Computed values

Formula	Symmetry	System	Method	Result
lead copper fluoride (PbCuF₆)	P-1	-	constrained RPA (on PBEsol's bands without spin)	partially screened Coulomb interaction U of the frontier d bands (cRPA) 3.6 eV; on-site exchange interaction J of the frontier d bands in the constrained random-phase approximation 0.53 eV; frontier d-band interaction-to-bandwidth ratio U/W (cRPA) 5.26; ion-to-ion electron-transfer cost over the orbitals' spread due to hopping 3.87
vanadium fluoride (VF₄)	P2₁/c	-	constrained RPA (on PBEsol's bands without spin)	partially screened Coulomb interaction U of the frontier d bands (cRPA) 5.2 eV; on-site exchange interaction J of the frontier d bands in the constrained random-phase approximation 0.47 eV; frontier d-band interaction-to-bandwidth ratio U/W (cRPA) 3.87; ion-to-ion electron-transfer cost over the orbitals' spread due to hopping 5.31
TbCrO4	P21/c	bands: r2scan	constrained RPA (on r²SCAN's bands without spin)	partially screened Coulomb interaction U of the frontier d bands (cRPA) 2.2 eV; frontier d-band interaction-to-bandwidth ratio U/W (cRPA) 2.76; ion-to-ion electron-transfer cost over the orbitals' spread due to hopping 3.31
NiICl	I4/m	-	constrained RPA (on PBEsol's bands without spin)	partially screened Coulomb interaction U of the frontier d bands (cRPA) 1.7 eV; on-site exchange interaction J of the frontier d bands in the constrained random-phase approximation 0.29 eV; frontier d-band interaction-to-bandwidth ratio U/W (cRPA) 1.44; ion-to-ion electron-transfer cost over the orbitals' spread due to hopping 1.57
lithium ruthenium fluoride (LiRuF₆)	R-3	bands: r2scan	constrained RPA (on r²SCAN's bands without spin)	partially screened Coulomb interaction U of the frontier d bands (cRPA) 5.2 eV; on-site exchange interaction J of the frontier d bands in the constrained random-phase approximation 0.31 eV; frontier d-band interaction-to-bandwidth ratio U/W (cRPA) 13.53; ion-to-ion electron-transfer cost over the orbitals' spread due to hopping 16.42